Calculated properties

HISS run on interstitial H near the a-HfO2/a-InGaZnO4 interface, site in a-InGaZnO4 at 1.0 Å from interface no. 2, bound to 1 O in the +1 state and to 1 Hf plus 1 In in the -1 state, Fermi energy at the a-InGaZnO4 valence band edge, vs. H2 molecules (remark: one site in one model; includes a wider rearrangement of the stack; not checked against measurements) finished: defect formation energy in charge state -1 = 4.80 eV
CCSD(T)//PBE0-D3(BJ) run on gas-phase reaction CH3CHO → CH3CO + H (remark: not checked against measurements) finished: enthalpy of reaction at 298 K = 372.4 kJ mol⁻¹
ωB97M-V//r2SCAN+rVV10 run on amorphous SiO2 with 4.1 OH per nm², Mo(CO)6 adsorbed on a full inhibitor layer of CF3COOH (bound by CF3COOH + OH* → C2O2F3* + H2O; 3.4 per nm²), less one molecule per cell,, 1.45 nm² cell (remark: not checked against measurements; one patch of a glass that a learned potential made; the slab has a lower form) finished: E_ads of the molecule (negative = bound) = -0.69 eV
HSE06 on r2SCAN geometries run on a-InGaZnO4 (cooling rate 3 K/ps), Ga atom (neighbours O at 1.90, 1.93, 1.94, 1.98 and 1.98 Å; H at 2.11 Å; nearest metal Ga at 2.98 Å; 2.11 Å from the defect) at interstitial H (charge 0; as H on metal; nearest metals Zn at 1.7 Å, Ga at 2.1 Å, Ga at 2.6 Å, In at 2.9 Å and In at 3.3 Å) (remark: a learned potential made the glass; the structure isn't a minimum in HSE06; this form is never the stable one in HSE06) finished: local s spin magnetization inside the PAW sphere = -0.004 electrons, p-orbital spin population in the atom's PAW sphere = 0.000 electrons, spin-up minus spin-down d occupation in the atom's PAW sphere = 0.009 electrons
HSE06-D3(BJ)//r2SCAN+rVV10 run on NH2/NH-terminated β-Si3N4(0001) (6.0 NH2/nm², 6.0 NH/nm²), etch step (*N)2SnF2 + H2O(g) → (*N)SnF2(OH) + *NH (H2O breaking the Sn-N back bond; once the site has reacted with 1 HF; Sn in place of the reacting Si atom; the site also has a dative bond to *NH2), computational cell spanning 1.50 nm² in the surface plane (remark: not checked against measurements; other bonds change too) finished: E(product) − E(separated reactants) at the best site found = -0.57 eV
HISS run on 4H-carborundum (P6_3mc, hexagonal), interstitial Rh atom (Rh_i), overall spin moment 2 μB when the defect charge is +1, 1 μB when it is 0, metastable arrangement when it is +1 finished: ΔQ (+1/0) = 3.79 amu^½ Å, largest shift in atomic position between the relaxed +1 and 0 charge states = 0.53 Å
DFT (r2SCAN) run on wurtzite AlN with Ca on 16.7% of the cation sites and Ti on 16.7% of the cation sites, (0001) film at -3% biaxial strain, one quasi-random Al32Ca8Ti8N48 cell (remark: not checked against measurements) finished: static dielectric constant perpendicular to c at fixed strain = 9.88, ε∥(0) for E ∥ c at fixed strain = 12.06
RPBE ΔSCF on r2SCAN+rVV10 geometries run on Mo(110)-(2×1) with 0.5 ML of O in threefold hollow sites, O atom (bonded to C, and to 2 Mo of the surface) of intact adsorbed tricarbonyl(2,3-dimethylbutadiene)ruthenium, at a coverage of 0.89/nm² (remark: not checked against measurements; at best metastable, as a reacted form is lower) finished: O 1s binding energy shift vs. C-bonded O in gaseous Ru(dmbd)(CO)3 after adding the work function of the surface without the adsorbate = -2.79 eV
DFT (r2SCAN) run on AlN (P63mc), wurtzite structure, in biaxial tension in (0001), equal strains in the plane, free along its normal finished: tension-positive in-plane direct stress along [2-1-10] at the highest stress reached = 25.2 GPa, normal stress σ acting in the plane at 90° to [2-1-10], at the highest point of the stress-strain curve (σ > 0 in tension) = 25.2 GPa, minimum Al–N distance at maximum stress among atoms that are neighbors in the unstrained crystal = 1.91 Å, length of the longest original Al–N bond at the stress maximum = 1.97 Å
ωB97M-V//r2SCAN+rVV10 run on hydrogen-covered silicon (001) 2×1 surface, reaction Si2H6(g) + H* → SiH3* + SiH4(g) (exchange with a surface group; the two bonds swap partners) at a surface Ge atom next to Ge, cell cross-section 2.36 nm² parallel to the surface (remark: not checked against measurements) finished: energy barrier measured from the adsorbed state = 2.58 eV, apparent activation energy (TS relative to the separated reactants) = 2.09 eV, reverse reaction barrier relative to the adsorbed product state = 2.85 eV, overall reaction barrier, maximum energy rise from any state to a subsequent state, including product desorption = 2.58 eV
harmonic transition-state theory on optB88-vdW//rev-vdW-DF2 run on the reaction CH2N* → HCN* + H* on Ru/Si-terminated CsCl-type RuSi(110) (remark: the same calculation in rev-vdW-DF2 missed its lab check on barriers) finished: log10 k_fwd (s⁻¹) at 200 °C = -1.5, log10 k_fwd (s⁻¹) at 300 °C = 1.1, log10 k_fwd (s⁻¹) at 400 °C = 2.9, log10(k_rev/s⁻¹) at 300 °C, per site at unit coverages = 6.9
ωB97M-V//ωB97X-D3(BJ) run on HfCl2Br + Cl⁺ dissociation channel of isolated HfCl3Br⁺ (remark: not checked against measurements) finished: energy change on dissociation at 0 K = 7.33 eV
DD-r2SCAN run on m-hafnium dioxide, Sn substitutional on Hf complexed with an O monovacancy (SnHf–VO), O site type: 3 × Hf at mean 2.08 Å, spin polarization 0 μB at q = 0 and 1 μB at q = -1 (remark: the host also self-traps holes; such values missed their lab check) finished: vertical transition energy for radiative hole capture, initial charge state -1 = 4.14 eV, vertical optical transition energy for hole ionization at q = 0 = 6.29 eV
ωB97M-V//ωB97X-D3(BJ) run on gaseous AlH3(PMe3), name: trihydrido(trimethylphosphine)aluminium finished: P(3p) character of the hole left by vertical ionisation = 41 %, H(1s) character of the hole left by vertical ionisation = 25 %, Al(3p) character of the hole left by vertical ionisation = 12 %, C(2p) character of the hole left by vertical ionisation = 10 %, P(3s) character of the hole left by vertical ionisation = 6 %, √⟨r²⟩ of the orbital emptied upon vertical ionization = 2.1 Å
r2SCAN+rVV10 run on atomic F adsorbed on hydroxylated anatase TiO2(001), with 4.7 terminal OH per nm², surface coverage 0.78 /nm² (remark: not checked against measurements; the real surface's reconstruction is left out) finished: E_ads (negative for stable adsorption) = -2.03 eV, E_ads (vs. ½ F2) = -1.17 eV
DFT (r2SCAN) run on amorphous 4:2:3 indium-gallium-zinc oxide, In atom (neighbours O at 2.10, 2.21, 2.25 and 2.32 Å; H at 1.75 Å; nearest metal Ga at 3.06 Å; 1.75 Å from the defect) at interstitial H (charge -1; as H on metal; nearest metals In at 1.7 Å, In at 2.1 Å, Zn at 2.9 Å, Ga at 3.0 Å and In at 3.1 Å) (remark: not checked against measurements; a learned potential made the glass; usually not the lowest form at this charge; without the cell's charged background, about 0.2 eV higher per unit of positive charge; with the core hole its sign may differ) finished: ΔEB(In 1s, initial state) with respect to the pristine-film In average = 0.21 eV, initial-state indium 1s core-electron binding energy minus that of the same atom without the defect = -0.01 eV